Computed values

| formula | functional | remark | result |
|---|---|---|---|
| CH3NCH2 adsorbed on Al-terminated RuAl(100) | rev-vdW-DF2 | - | adsorption-induced change in zero-point energy 0.02 eV; Bader net charge Q_ads -1.60 e; adsorption-induced work function change at a coverage of one adsorbate per 1.07 nm² 0.09 eV; harmonic ν_max of the adsorbate 2946 cm-1 |
| CH3CHO on the (111) surface of iridium | rev-vdW-DF2 | - | adsorption-induced change in zero-point energy 0.06 eV; Bader net charge Q_ads -0.42 e; adsorption-induced work function change at a coverage of one adsorbate per 1.03 nm² -0.46 eV; harmonic ν_max of the adsorbate 3018 cm-1 |
| AlCl3 on the (111) surface of molybdenum | rev-vdW-DF2 | - | adsorption-induced change in zero-point energy 0.01 eV; Bader net charge Q_ads -0.66 e; adsorption-induced work function change at a coverage of one adsorbate per 1.2 nm² 0.38 eV; harmonic ν_max of the adsorbate 337 cm-1 |
| surface-bound SiCl2 on silicon-terminated Mo5Si3(110) | rev-vdW-DF2 | - | adsorption-induced change in zero-point energy 0.04 eV; Bader net charge Q_ads -0.27 e; adsorption-induced work function change at a coverage of one adsorbate per 1.01 nm² 0.51 eV; harmonic ν_max of the adsorbate 501 cm-1 |
| surface-bound CH3I on silicon-terminated CoSi2(111) | rev-vdW-DF2 | - | adsorption-induced change in zero-point energy 0.01 eV; Bader net charge Q_ads 0.14 e; adsorption-induced work function change at a coverage of one adsorbate per 1.12 nm² -0.84 eV; harmonic ν_max of the adsorbate 3103 cm-1 |
| SiH3I* on Co/Si-terminated CoSi(100) | rev-vdW-DF2 | some starts fell apart, so it may be short-lived | adsorption-induced change in zero-point energy 0.01 eV; Bader net charge Q_ads -0.08 e; adsorption-induced work function change at a coverage of one adsorbate per 1.17 nm² 0.08 eV; harmonic ν_max of the adsorbate 2115 cm-1 |
| Al(C2H5)2I adsorbed on Al/Sc-terminated Al3Sc(111) | rev-vdW-DF2 | an adsorbate has partly split; some starts fell apart, so it may be short-lived | adsorption-induced change in zero-point energy -0.01 eV; adsorption-induced work function change at a coverage of one adsorbate per 1.16 nm² -0.20 eV; harmonic ν_max of the adsorbate 2994 cm-1 |
| PH3 adsorbed on Al/Ir-terminated IrAl(110) | rev-vdW-DF2 | - | adsorption-induced change in zero-point energy 0.11 eV; Bader net charge Q_ads 0.24 e; adsorption-induced work function change at a coverage of one adsorbate per 1.02 nm² -0.65 eV; harmonic ν_max of the adsorbate 2338 cm-1 |
| SiHBr3 on the (110) surface of tungsten | rev-vdW-DF2 | some starts fell apart, so it may be short-lived | adsorption-induced change in zero-point energy -0.02 eV; Bader net charge Q_ads -0.18 e; adsorption-induced work function change at a coverage of one adsorbate per 1.14 nm² -1.05 eV; harmonic ν_max of the adsorbate 2110 cm-1 |
| NO adsorbed on Ni/Si-terminated NiSi(010) (axes b < a < c) | rev-vdW-DF2 | - | adsorption-induced change in zero-point energy 0.06 eV; Bader net charge Q_ads -1.91 e; adsorption-induced work function change at a coverage of one adsorbate per 1.16 nm² 0.10 eV; harmonic ν_max of the adsorbate 798 cm-1 |
| Ti(N(CH3)2)2Cl2 adsorbed on Al-terminated γ-TiAl(110) | rev-vdW-DF2 | - | adsorption-induced change in zero-point energy 0.09 eV; Bader net charge Q_ads -1.71 e; adsorption-induced work function change at a coverage of one adsorbate per 1.37 nm² -0.29 eV; harmonic ν_max of the adsorbate 3027 cm-1 |
| surface-bound Al(C2H5)2Cl on aluminum-terminated Al3Ta(110) | rev-vdW-DF2 | some starts fell apart, so it may be short-lived | adsorption-induced change in zero-point energy 0 eV; Bader net charge Q_ads -0.95 e; adsorption-induced work function change at a coverage of one adsorbate per 1.4 nm² 0.01 eV; harmonic ν_max of the adsorbate 2983 cm-1 |